{"compound": "PbSr₂S₃", "space_group": "C2/c", "method": "BLYP", "remark": "doubtful: it includes the strain energy of another functional's geometry", "formation energy [eV per atom]": -1.90}
{"compound": "IrBa₂O₆", "space_group": "Fm3̄m", "method": "PBEsol", "formation energy [eV per atom]": -1.68}
{"compound": "Ni₂MgAs", "space_group": "Cmcm", "method": "r2SCAN", "formation energy [eV per atom]": -0.34}
{"compound": "PdMoTa₂", "space_group": "P4/mmm", "method": "HSE06", "remark": "doubtful: it includes the strain energy of another functional's geometry", "formation energy [eV per atom]": -0.27}
{"compound": "Mn₂AsSb", "space_group": "P6̄m2", "method": "PBEsol", "formation energy [eV per atom]": -0.07}
{"compound": "GaAlSe₂", "space_group": "Cm", "method": "LDA", "formation energy [eV per atom]": -0.63}
{"compound": "Ti₃Ta₄HfSi₄", "space_group": "Amm2", "method": "BEEF-vdW", "formation energy [eV per atom]": -0.64}
{"compound": "Ti2Zr2Se7Te", "space_group": "Pm", "method": "r2SCAN", "remark": "doubtful: it includes the strain energy of another functional's geometry", "formation energy [eV per atom]": -1.36}
{"compound": "Co2Ni7", "space_group": "P-31m", "method": "HSE06", "remark": "doubtful: it includes the strain energy of another functional's geometry", "formation energy [eV per atom]": -0.12}
{"compound": "Mg₂Sr₃BaS₄Br₄", "space_group": "Amm2", "method": "PET-MAD-S 1.6 (machine-learned potential)", "formation energy [eV per atom]": -2.24}
{"compound": "ScLi₂SbS₄", "space_group": "P2/m", "method": "HSE06", "formation energy [eV per atom]": -1.30}
{"compound": "Al₈RuFe₃Ni₄La₄", "space_group": "I4̄2m", "method": "SevenNet-l3i5 (machine-learned potential)", "formation energy [eV per atom]": -0.45}
{"compound": "Pb₇MgS₈", "space_group": "C2/m", "method": "r2SCAN", "formation energy [eV per atom]": -0.77}
{"compound": "PbCsI₂Br", "space_group": "Cmc2₁", "method": "r2SCAN", "formation energy [eV per atom]": -1.42}
{"compound": "PbSnTe2", "space_group": "R-3m", "method": "r2SCAN", "formation energy [eV per atom]": -0.38}
{"compound": "ThCd2", "space_group": "P6/mmm", "method": "r²SCAN+SOC", "formation energy [eV per atom]": -0.21}